We ran r2SCAN meta-GGA on YMn₆Ge₆ [P6/mmm] and found that its V/N is 14.5 Å³/atom.
When Hf4IrAuSi4 [P4/m] is calculated with r2SCAN meta-GGA, the ρ is 12.28 g/cm³, the average distance from each atom to its closest neighbor is 2.517 Å, the unit-cell edge length a is 6.382 Å, the length of lattice vector c is 4.036 Å, the average distance between Ir and its 4 nearest neighbours is 2.438 Å and the average distance between Au and its 4 nearest neighbours is 2.576 Å.
We ran DFT (PBEsol) on a (100) slab of CoCu₈ [I4/mmm] (11.3 Å film) and found that its total magnetic moment per atom is 0.12 μ_B/atom.
When a (001) film of Au₃Ag₄ (about 12 Å thick, with Hg for the outermost Ag) is calculated with TM, the calculated band gap is 0.00 eV.